Simulation summary

According to DFT-PBEsol, AsBr3Cl3MgRb (space group P1) has a formation energy per atom of -1.34 eV/atom.

At the DFT-r2SCAN level, CsScTe2 (space group R3m) shows a formation energy per atom of -1.47 eV/atom.

At the OFR2 level, CrMoN (space group P4/nmm) shows a formation energy per atom of -0.39 eV/atom.

According to LAK, RuSi3Sr (space group I4mm) has a formation energy per atom of -0.35 eV/atom.

At the DFT-HSE06 level, Ba2Cu2CoO2Se2 (space group I4/mmm) shows a formation energy per atom of -1.55 eV/atom.

At the DFT-HSE06 level, MgCoMn3O8 (space group P63mc) (remark: not the ground state) shows a formation energy per atom of -1.85 eV/atom.

At the DFT-PBEsol level, AsCdSeY (space group R3m) shows a formation energy per atom of -0.76 eV/atom.

At the DFT-r2SCAN level, MnPt2 (space group Immm) (remark: not the ground state) shows a formation energy per atom of -0.45 eV/atom.

According to DFT (LDA), KSeO4 (space group P-1) has a formation energy per atom of -1.06 eV/atom.

According to DFT-r2SCAN, Sr3Cu2Mg2P4 (space group P-3m1) has a formation energy per atom of -1.04 eV/atom.

At the SCAN level, PtPd3 (space group I4/mmm) shows a formation energy per atom of -0.02 eV/atom.

At the DFT-PBEsol level, CuLi2Sn (space group F-43m) shows a formation energy per atom of -0.35 eV/atom.

According to PET-OMAD-S (machine-learned potential), AsIrS (space group Pca2_1) has a formation energy per atom of -0.63 eV/atom.

According to optPBE-vdW, AlNbO6Sr2 (space group I4/m) (remark: doubtful) has a formation energy per atom of -3.29 eV/atom.

At the optB86b-vdW level, Ag3BaGa (space group I4mm) (remark: doubtful: it includes the strain energy of another functional's geometry) shows a formation energy per atom of -0.25 eV/atom.

At the vdW-DF-C09 level, AuBiO8W2 (space group P-1) shows a formation energy per atom of -1.81 eV/atom.

At the DFT (LDA) level, GeInSb (space group R-3m) shows a formation energy per atom of 0.07 eV/atom.

According to DFT-PBEsol, Au4RhRu3 (space group C222) has a formation energy per atom of 0.35 eV/atom.

At the DFT-PBEsol level, SiGe2 (space group Imm2) shows a formation energy per atom of 0.01 eV/atom.

At the PET-OMat-S (machine-learned potential) level, Si2TaTi (space group Pmc2_1) shows a formation energy per atom of -0.62 eV/atom.

According to DFT-HSE06, Rb2Na2TiTe4 (space group C222) has a formation energy per atom of -1.04 eV/atom.

At the SevenNet-l3i5 (machine-learned potential) level, O4Zn2Zr (space group Pbam) shows a formation energy per atom of -2.16 eV/atom.

At the r2SCAN+rVV10 level, YAlSe3 (space group P3m1) (remark: doubtful: it includes the strain energy of another functional's geometry) shows a formation energy per atom of -1.53 eV/atom.

According to mBEEF, Ca2PtH4 (space group I4/mmm) has a formation energy per atom of -0.64 eV/atom.

At the DFT-PBEsol level, CdInPS (space group R3m) shows a formation energy per atom of -0.41 eV/atom.

According to r2SCAN+rVV10, CdAlAsO (space group Pca21) has a formation energy per atom of -1.10 eV/atom.

According to BEEF-vdW, PtS6SnW (space group Cm) has a formation energy per atom of -0.38 eV/atom.

According to r2SCAN+SOC, BaSn3Zn2 (space group P6/mmm) has a formation energy per atom of -0.22 eV/atom.

At the DFT-HSE06 level, AgAl2Zn (space group P4/mmm) (remark: doubtful: it includes the strain energy of another functional's geometry) shows a formation energy per atom of 0.04 eV/atom.

At the DFT-PBEsol level, CuMo2Ni (space group Pmm2) shows a formation energy per atom of 0.10 eV/atom.

At the DFT (LDA) level, ordered Rb0.6Li0.4I (space group Immm) (remark: doubtful: it includes the strain energy of another functional's geometry) shows a formation energy per atom of -1.63 eV/atom.

According to vdW-DF, Ca2LaRuSr (space group P4/mmm) has a formation energy per atom of -0.12 eV/atom.